Simulation summary

Crystal & Space group & Method & Density [g/cc] & Energy relative to the most stable decomposition products [meV per atom] & Cohesive energy [eV per atom] & Total density of states (TDOS) at EF [per eV per atom] \\
\hline
Pt2ZnGa & P4/mmm & r2SCAN meta-GGA & 15.10 & 76 & 4.51 & 0.23 \\